Simulation summary

AuCuAl4 (I422), neutral Cu-on-Au antisite, 24-atom cell by DFT-PBEsol → average outward displacement of the defect's nearest neighbors -0.075 Å, displacement d_max of the most displaced host atom 0.079 Å
SnPbSi2Ge4 (I-4), neutral Pb vacancy, 32-atom cell by DFT-PBE → average outward displacement of the defect's nearest neighbors -0.166 Å, displacement d_max of the most displaced host atom 0.198 Å